Computed values

Compound & Symmetry & Method & Remark & Result \\
\hline
Sr3AcFe2O8 & Amm2 & r2SCAN+U & - & electron effective mass along b 1.6 m0; electron effective mass me* along the a direction 8.8 m0; c-axis electron effective mass 20 m0 \\
K2AcSbTe4 & P2/m & r2SCAN+rVV10 & - & distance to the convex hull 29 meV per atom; E_coh per atom 3.47 eV per atom; crystal density 5.10 g/cm3; ΔEf with SOC -1.148 eV per atom \\
PaF5 & I4/m & r2SCAN+rVV10 shifted to the HSE06 gap & - & refractive index extrapolated to infinite wavelength 1.58; high-frequency relative permittivity 2.48; optical constant n at 589 nm 1.59; static electronic birefringence 0.094; birefringence value (Δn) at λ = 589 nm 0.098; Abbe number 65 \\
ZrFeAl5 & P4/mmm & r²SCAN & - & K0 109 GPa \\
FrCuO & Cmcm & r2SCAN+rVV10 & - & Fr-site Vzz -26.3 ×10²¹ V/m²; EFG asymmetry (Fr) 0.02; Cu-site Vzz -9.23 ×10²¹ V/m²; EFG asymmetry (Cu) 0.09; magnitude of the Cu quadrupole coupling constant 49.1 MHz; highest nuclear quadrupole resonance frequency of copper 24.6 MHz \\
Ti2Ta4Ge3C3 & C2/c & r²SCAN & - & average Bader volume per Ti atom 9.1 Å^3; average Bader volume per Ta atom 13.1 Å^3; average Bader volume per Ge atom 19.9 Å^3; average Bader volume per C atom 11.8 Å^3 \\
HfCrSi & P4/nmm & r²SCAN & - & 5d orbital population per Hf atom (occupied states) 3.2; DOS-weighted average of E − EF over occupied Hf 5d states -2.34 eV; 3d orbital population per Cr atom (occupied states) 5.0; DOS-weighted average of E − EF over occupied Cr 3d states -2.32 eV; 3p orbital population per Si atom (occupied states) 3.1; DOS-weighted average of E − EF over occupied Si 3p states -3.35 eV \\
Mg8Ga3Sn2 & Cmmm & r²SCAN & - & Sn-site Vzz 8.58 ×10²¹ V/m²; EFG asymmetry (Sn) 0.13 \\
YMg5 & P4/mmm & r²SCAN & - & volume dependence of the magnetic moment, ∂ln m/∂ln V 1.66; hydrostatic bulk modulus 40.6 GPa \\
Rb3Ce2AcS6 & C2/m & r2SCAN+rVV10 & - & Ce spin moment magnitude (with SOC) 0.99 μ_B \\
Mo2Mn3Ni & P6_3/mmc & r²SCAN & - & ρλ product along the least favorable axis 28.1 ×10⁻¹⁶ Ω m² \\
Y3BiRu4O14 & R-3m & r²SCAN & - & spacing between the uppermost valence band and the next one of like spin 0.01 eV \\
Fr2KCdF6 & Fm-3m & HSE & - & computed energy gap 0.28 eV \\
MgTaCoRu & F-43m & r²SCAN & - & ⟨q_Bader⟩(Mg) 1.59 e; ⟨q_Bader⟩(Ta) 1.03 e; ⟨q_Bader⟩(Co) -0.94 e; ⟨q_Bader⟩(Ru) -1.68 e \\
AcBeH5 & R-3c & r2SCAN shifted to the HSE06 gap & - & refractive index extrapolated to infinite wavelength 2.27; high-frequency relative permittivity 5.15; optical constant n at 589 nm 2.38; static electronic birefringence 0.118; birefringence value (Δn) at λ = 589 nm 0.144; Abbe number 16 \\
Ba3Au4Bi4 & Immm & r2SCAN+rVV10 & - & enthalpy of formation -0.69 eV per atom \\
Sr2NiZnGa2 & Ibam & r²SCAN & - & colour parameter L* 79; a* coordinate in CIELAB color space 2; b* value 5; C*ab 6 \\
In2SnSbTe4 & P2/m & r2SCAN+rVV10 & metallic, and in good metals electrons carry most of the heat & B/G 2.07; compressional wave velocity 3.36 km/s; transverse sound velocity 1.82 km/s; Debye-averaged speed of sound 2.03 km/s; Debye temperature (ΘD) 193 K; κL,min 0.40 W m⁻¹ K⁻¹ \\
Mg4Ir3Cu & I4/mmm & r²SCAN & - & average Bader volume per Mg atom 5.0 Å^3; average Bader volume per Ir atom 26.7 Å^3; average Bader volume per Cu atom 18.1 Å^3 \\
KNaNbOF5 & Pna2_1 & r²SCAN & - & single-crystal elastic constant C44 18.0 GPa; single-crystal elastic constant C55 10.3 GPa; single-crystal elastic constant C66 21.5 GPa \\
Y4As3Te & P6_3/mmc & r2SCAN+rVV10 & - & small-sphere absorption in water over the 400–700 nm range 9.5 μm²/μm³; small-sphere absorption in water over the 700–1350 nm range 9.9 μm²/μm³ \\
Sr2Pt3Sn4Ge & P-4m2 & r²SCAN & - & plasma frequency 3.92 eV; root mean square (RMS) electron velocity on the Fermi surface 6.01 ×10⁵ m/s; λ × ρ0 20.4 ×10⁻¹⁶ Ω m²; min. plasma freq. 2.28 eV; highest plasma frequency ωp in any direction 4.53 eV; resistivity scaling figure of merit ρλ for the best axis 15.8 ×10⁻¹⁶ Ω m² \\
RbEuSb & P4/nmm & r2SCAN+rVV10 & - & distance to the convex hull 20 meV per atom; E_coh per atom 2.93 eV per atom; crystal density 4.64 g/cm3; ΔEf with SOC -0.919 eV per atom \\
CaFePdAs2 & I-4m2 & r²SCAN & - & computed energy gap 0.00 eV \\
C14H9ClN2 & P2_1 & r2SCAN+rVV10 & - & VB1–VB2 splitting 0.00 eV \\
Ca2LaN & P4/nmm & r2SCAN+rVV10 & - & ρλ product along the least favorable axis 93.4 ×10⁻¹⁶ Ω m²; transport spin polarization -4 % \\
RbYSe4 & P4/nbm & r2SCAN+rVV10 & - & 4p orbital population per Rb atom (occupied states) 6.0; normalized first moment of the occupied Rb 4p projected density of states about the VBM -11.53 eV; 4d orbital population per Y atom (occupied states) 1.8; 4p orbital population per Se atom (occupied states) 4.5; normalized first moment of the occupied Se 4p projected density of states about the VBM -3.22 eV \\
sigma-Ni2P2O7 & P2_1/c & r2SCAN+U & - & magnetic moment 0.00 μB/atom \\
Y2CdCl8 & C2/m & HSE & - & computed min. direct gap 5.17 eV; computed fundamental gap including spin–orbit effects 5.02 eV \\
Mg2Pt3CuSi4 & P-4m2 & r²SCAN & - & nearest-neighbour bond length d(Pt–Si) 2.38 Å; nearest-neighbour bond length d(Cu–Si) 2.43 Å; nearest-neighbour bond length d(Mg–Si) 2.92 Å \\
Pb6As2PI3 & C2/m & r2SCAN+rVV10 & - & ⟨q_Bader⟩(Pb) 0.78 e; ⟨q_Bader⟩(As) -0.96 e; ⟨q_Bader⟩(P) -1.07 e; ⟨q_Bader⟩(I) -0.56 e \\
AgGaAl6 & P4/mmm & r²SCAN & - & density of states at the Fermi level 0.40 per eV per atom \\